Simulation summary

amorphous In-Zn-O with In:Zn = 2:1, In atom (neighbours O at 2.11, 2.13, 2.21, 2.25, 2.28 and 2.28 Å; nearest metal In at 3.26 Å; 2.57 Å from the defect) at interstitial H (charge +1; as a hydroxyl; nearest metals Zn at 2.5 Å, In at 2.6 Å, In at 2.6 Å, Zn at 2.7 Å and In at 2.8 Å) by r2SCAN (remark: not checked against measurements; a learned potential made the glass; without the cell's charged background, about 0.2 eV higher per unit of positive charge; with the core hole its sign may differ) → initial-state In 1s binding-energy shift (relative to its element's mean in the defect-free film) -0.09 eV, initial-state In 1s binding-energy shift (relative to the same atom without the defect) 0.30 eV
In-Ga-Zn oxide (amorphous, 3:2:1 metal atomic ratio), In atom (bonded to 5 O; 3.85 Å from the defect) at an O vacancy holding one H (charge +1; as H on metal; the missing O was bonded to 1 In and 2 Ga; nearest metals Ga at 1.7 Å, Ga at 2.1 Å, In at 2.5 Å, Ga at 3.0 Å and Zn at 3.6 Å) by r2SCAN (remark: not checked against measurements; a learned potential made the glass; without the cell's charged background, about 0.2 eV higher per unit of positive charge; with the core hole its sign may differ) → initial-state In 1s binding-energy shift (relative to its element's mean in the defect-free film) -0.30 eV, initial-state In 1s binding-energy shift (relative to the same atom without the defect) -0.18 eV